With PBE0-D3(BJ)//ωB97X-D3(BJ), we obtain for the electron-impact fragmentation of GeCl₂(OH)₂ gas into the positive ion GeCl₂(OH)⁺ and the negative ion OH⁻ (remark: not checked against measurements) a thermochemical threshold energy at 0 K of 10.78 eV.